formula, space group, method, result
K2CeSe3, C2/m, r²SCAN+rVV10, centre of gravity of the occupied Se 4p states with respect to the top of the valence band -0.89 eV
Au₄AgPd₃, No. 12, r²SCAN, V/N 16.5 Å³/atom
Al₃CoHf₃Si₂, No. 189, r²SCAN, E_f -0.63 eV atom⁻¹
MnSrRbO₄, No. 19, r²SCAN+U, shortest Mn–O bond length 1.68 Å; shortest Sr–O bond length 2.56 Å; shortest Rb–O bond length 2.73 Å
Ag4SF3, P2/c, r²SCAN, bare Drude plasma energy 1.62 eV; unscreened plasma energy (minimum over polarisation directions) 1.03 eV; position of the lowest plasmon resonance 1.66 eV; spectral width of the transmission window above the plasmon 0.00 eV; solar-weighted absorptance of an optically thick sample 74 %; luminous transmittance T_lum for a 10 nm thin film 73 %
TlMgLi₂, No. 225, r²SCAN, Tl 6s projected DOS at the Fermi level (states/eV per Tl atom) 0.037; Tl 6p projected DOS at the Fermi level (states/eV per Tl atom) 0.81
MgCu2Si2, I4/mmm, r²SCAN, λ at the reflectance dip 660 nm; reflectance R(λ_dip) 37 %
In₂PmCsBr₆, No. 146, r²SCAN+rVV10, energy separation between the two highest valence bands 0.57 eV
Zn₄Au₇Pt, No. 2, r²SCAN, n(Pt 5d) per atom summed over filled states 9.3; band center ε_5d − EF of occupied Pt states -3.28 eV; n(Au 5d) per atom summed over filled states 9.8; band center ε_5d − EF of occupied Au states -4.61 eV; n(Zn 3d) per atom summed over filled states 10; band center ε_3d − EF of occupied Zn states -7.67 eV
UCsBr₅, No. 15, r²SCAN+U shifted to the HSE06 gap, n(0) 1.79; optical dielectric constant 3.19; real refractive index (589 nm) 1.83; Δn(λ → ∞) 0.066; refractive-index anisotropy at 589 nm 0.077; Abbe number 23
Mn3Al5, I4/mmm, r²SCAN, "plasma frequency 3.49 eV; RMS Fermi velocity 4.74 ×10⁵ m/s; ρλ 20.4 ×10⁻¹⁶ Ω m²; ωp,min 3.42 eV; maximum plasma frequency 3.52 eV; resistivity–mean free path product along the best axis 20.1 ×10⁻¹⁶ Ω m²"
RhZr₂Si, No. 26, r²SCAN, ε2^inter(0.5 eV) 74; ε2^inter(0.75 eV) 44; ε2^inter(1 eV) 40; ε2^inter(1.25 eV) 40; ε2^inter(1.5 eV) 34; ε2^inter(2 eV) 26
FeHf₃Sc₃Te₂, No. 38, r²SCAN, B0 92 GPa
Nb₂SnBaO₈, No. 12, r²SCAN, V/N 17.3 Å³/atom
SnCaSeS, No. 25, r²SCAN+rVV10, E_f -1.40 eV atom⁻¹
Ni₁₂VSi₃, No. 123, r²SCAN, ρλ along the worst axis 85.3 ×10⁻¹⁶ Ω m²; transport spin polarisation 5 %